First-principles data

amorphous SiO2 with 4.1 OH per nm², N atom (bonded to 2 C and Al; accepting an H bond from O) of intact adsorbed Al(NMe2)3, coverage 0.69 per nm² / PBEsol ΔSCF on r2SCAN+rVV10 geometries (remark: not checked against measurements; one small patch, and a learned potential made the glass; the surface is metastable, as it has a lower form; at best metastable, as a reacted form is lower) / core-level N 1s binding-energy shift (relative to N bonded to 2 C and Al in gaseous Al(NMe2)3) 0.54 eV
hexagonal GaN, N antisite on the Ga site, charge 0, atom: N with 3 N at 1.55 Å, part of the defect / r2SCAN ΔSCF (remark: such values missed their lab check) / core-level N 1s binding-energy shift (relative to the perfect crystal) 3.68 eV / initial-state part of the N 1s shift (relative to the perfect crystal) 3.43 eV / final-state (screening) part of the N 1s shift (relative to the perfect crystal) 0.25 eV
bare NiSi(010), in the setting Pnma, whose b is the shortest axis, N atom (bonded to 2 C and Si, and to Si of the surface) of intact adsorbed SiH2(NMe2)2, coverage 0.89 per nm² / r2SCAN ΔSCF on r2SCAN+rVV10 geometries (remark: not checked against measurements; the thin slab distorts; the surface is metastable, as it has a lower form) / core-level N 1s binding-energy shift (relative to N bonded to 2 C and Si in gaseous SiH2(NMe2)2, after adding the adsorbate-free surface's work function) 0.69 eV / initial-state part of the N 1s shift (relative to N bonded to 2 C and Si in gaseous SiH2(NMe2)2, after adding the adsorbate-free surface's work function) 3.25 eV / final-state (screening) part of the N 1s shift (relative to N bonded to 2 C and Si in gaseous SiH2(NMe2)2, after adding the adsorbate-free surface's work function) -2.56 eV
bare α-Al2O3(0001), N atom (bonded to H, N and C; donating an H bond to O) of intact adsorbed benzotriazole, coverage 0.73 per nm² / PBEsol ΔSCF on r2SCAN+rVV10 geometries (remark: not checked against measurements) / core-level N 1s binding-energy shift (relative to N bonded to H, C and N in gaseous benzotriazole) -1.08 eV
β-Si3N4(0001) termination carrying 6.0 NH2 + 6.0 NH per nm², N atom (in BCl2H5HfN3; bonded to H, B and Hf; donating an H bond to N) of the adsorbed product of the step Hf-N-H* + BCl3 → Hf-N-BCl2* + HCl (earlier: HfCl4 binds at N-H and loses Cl as HCl, then NH3 replaces the grafted group's Cl with NH2, releasing HCl (three times)), coverage 0.67 × 10¹⁴ cm⁻² / HSE06 ΔSCF on r2SCAN+rVV10 geometries (remark: not checked against measurements; the product may have lower forms) / core-level N 1s binding-energy shift (relative to N bonded to 3 H in gaseous NH3) -5.50 eV
Al2SiO5 on GaN(0001), N atom (bonded to 1 Al at 1.86 Å and 3 Ga at 1.92 to 1.96 Å; 1.1 Å into the GaN from the interface at the N face (000-1) of GaN) in a stack / HSE06 ΔSCF (remark: atoms' shifts narrowly missed their lab check; one small model of the interface) / core-level N 1s binding-energy shift (relative to the mean line inside the GaN) -0.21 eV
amorphous HfO2 capacitor with TiN(001) electrodes, N atom (bonded to 6 Ti at 2.09 to 2.15 Å; 3.0 Å from the defect's centre; 2.1 Å into the electrode from the electrode's outer plane) at an N vacancy (4.2 Å into the electrode from the electrode's outer plane) in a stack / r2SCAN ΔSCF (remark: atoms' shifts narrowly missed their lab check; one small model of the interface; the stack has a lower, rebuilt form) / core-level N 1s binding-energy shift (relative to the same atom without the defect) 0.06 eV
bare NiAl (110) substrate, N atom (bonded to 2 C and Hf, and to Al of the surface; one of 2 alike) of intact adsorbed Hf(NMe2)4, coverage 1.08 × 10¹⁴ cm⁻² / r2SCAN ΔSCF on r2SCAN+rVV10 geometries (remark: not checked against measurements) / core-level N 1s binding-energy shift (relative to N bonded to 2 C and Hf in gaseous Hf(NMe2)4, after adding the adsorbate-free surface's work function) 0.03 eV / initial-state part of the N 1s shift (relative to N bonded to 2 C and Hf in gaseous Hf(NMe2)4, after adding the adsorbate-free surface's work function) 1.91 eV / final-state (screening) part of the N 1s shift (relative to N bonded to 2 C and Hf in gaseous Hf(NMe2)4, after adding the adsorbate-free surface's work function) -1.88 eV